Q: What does DFT-r2SCAN give for MnN2Nd (Pmmn)?
A: The N2 release energy is 2.52 eV per molecule and the first-step weight loss due to N2 release is 1.2 %.